First-principles data

Formula, Symmetry, Case, Functional, Remark, Result
tetragonal Co2Ge, P4/nmm, "(001)-oriented surface, 5.8-Å-thick slab", HSE06 hybrid DFT, doubtful: it includes the strain energy of another functional's geometry, surface energy 1.14 J/m²
Rb2CoF6, Fm-3m, -, WC, "doubtful: the run may have ended in a false, metastable or unconverged electronic or spin state", magnetic moment 0.55 μB per atom
monoclinic Mg2MnIBr5, Cm, -, HSE06 hybrid DFT, doubtful: it includes the strain energy of another functional's geometry, energy of mixing from Mg2MnI6 and Mg2MnBr6 in the P-31m structure 4.764 meV/atom
Ir2AuTe4, Fd-3m, "Br substituting for Te, 1 in 32", DFT (PBEsol), -, substitution energy 0.55 eV
rhombohedral Sc4Cu3AgO8, R-3m, -, r2SCAN meta-GGA, -, volume 13.1 Å³ per atom
trigonal SrVZnF6, P312, "(11-20)-oriented surface, 10.8-Å-thick slab", r2SCAN meta-GGA, -, surface energy 0.70 J/m²
tetragonal IrO2, P4_2/mnm, "sodium-on-iridium substitution (NaIr), 1-in-8 replacement", vdW-DF2, doubtful: it includes the strain energy of another functional's geometry, substitution energy -0.45 eV
hexagonal Zr5NiSb3, P6_3/mcm, -, OFR2, -, density of states within about 0.4 eV of the Fermi level 0.665 states/eV per atom
ScGeTe3, -, isolated sheet, HSE06 hybrid DFT, -, work function 5.47 eV
orthorhombic Co3Si, Cmcm, "(001)-oriented surface, 10.9-Å-thick slab", HSE06 hybrid DFT, doubtful: it includes the strain energy of another functional's geometry, surface energy 0.94 J/m²
triclinic In4Al3P4As3, P1, "neutral phosphorus-on-indium antisite (PIn) (site 4 of 4), 28-atom simulation cell", DFT-LDA, -, theoretical gap between filled and empty levels 0.167 eV
hexagonal BaPdGa, P6_3/mmc, -, rev-vdW-DF2, -, bulk modulus 48 GPa
tetragonal Pt4GaSn, P4/mmm, "(101)-oriented surface, 3.4-Å-thick slab", r2SCAN meta-GGA, -, surface energy 1.31 J/m²
tetragonal SmAu2Si2, I4/mmm, "(100)-oriented surface, 6.4-Å-thick slab", DFT (PBEsol), -, density of states within about 0.2 eV of the Fermi level 2.195 states/eV per atom; spin polarisation near the Fermi level 78.38 %; largest spin moment on one atom 5.713 μB
orthorhombic Sn5Si, Cmc2_1, -, PET-OMat-S (machine-learned potential), -, bulk modulus 33 GPa
hexagonal Ti2InN, P6_3/mmc, "niobium-on-indium substitution (NbIn), 1-in-8 replacement", HISS, -, density of states within about 0.4 eV of the Fermi level 0.350 states/eV per atom
rhombohedral MgLaPdAg, R3m, -, r2SCAN-L, doubtful: it includes the strain energy of another functional's geometry, formation energy -0.50 eV per atom
BaAgGaGe2, I-4m2, -, HSE06 hybrid DFT, -, density of states within about 0.4 eV of the Fermi level 0.202 states/eV per atom
V5Ge, Cmmm, "(010) surface, 12.2 Å film", DFT (PBEsol), -, density of states within about 0.2 eV of the Fermi level 1.221 states/eV per atom
monoclinic Ca2MnTaO6, P2_1/m, "neutral tantalum vacancy (VTa), 40-atom simulation cell", HSE06 hybrid DFT, -, theoretical widest gap near the Fermi level 0.849 eV; theoretical gap between filled and empty levels 0.659 eV; net spin moment of the cell 11 μB; largest spin moment on one atom 2.992 μB
orthorhombic Sc4S3, Cmmm, -, r2SCAN meta-GGA, -, volume 19.2 Å³ per atom
ThN, -, "(001)-cut slab, with a thickness of about 13 Å", r2SCAN meta-GGA, -, density of states within about 0.2 eV of the Fermi level 0.433 states/eV per atom
orthorhombic Mn2Fe2Co, Fmmm, -, PET-OMat-S (machine-learned potential), -, formation energy 0.08 eV per atom
monoclinic In5GaN3PAs2, Cm, -, r2SCAN meta-GGA, -, density 5.923 g/cm³; mean distance to the nearest neighbour 2.209 Å; lattice constant a 6.650 Å; lattice constant b 11.53 Å; lattice constant c 6.339 Å; β of the conventional cell 90.20 °
monoclinic Ag7CuAu, Cm, -, MS0, -, density of states within about 0.4 eV of the Fermi level 0.261 states/eV per atom
monoclinic RbHS, P2_1/m, "neutral hydrogen vacancy (VH), 36-atom simulation cell", DFT (PBEsol), -, net spin moment of the cell 1 μB
orthorhombic InAlS3, Cmc2_1, -, r2SCAN+D3(BJ), -, volume 22.2 Å³ per atom
hexagonal YCu3Ga2, P6_3/mmc, "neutral copper vacancy (VCu) (12-fold site), 36-atom simulation cell", r2SCAN meta-GGA, -, mean outward shift of the defect site's first shell of neighbours -0.011 Å; largest shift of a host atom 0.070 Å
rhombohedral perovskite KNbO3, -, "silver-on-niobium substitution (AgNb), 1-in-7 replacement", r2SCAN+rVV10, -, substitution energy 13.12 eV
monoclinic ZrSnS2Se2, C2/m, -, rVV10, -, bulk modulus 35 GPa
rhombohedral PtAl4Si, R-3m, "(10-10)-oriented surface, 4.9-Å-thick slab", N12, -, density of states within about 0.2 eV of the Fermi level 0.217 states/eV per atom
trigonal Ti6N, P-31m, -, PET-OMat-S (machine-learned potential), -, elastic constant C44 69.25 GPa; highest zone-centre vibration of the computed cell 543.5 cm⁻¹; Poisson's ratio (Hill average) 0.274; longitudinal speed of sound in a polycrystal 6.783 km/s; transverse speed of sound in a polycrystal 3.787 km/s; elastic Debye temperature 503.6 K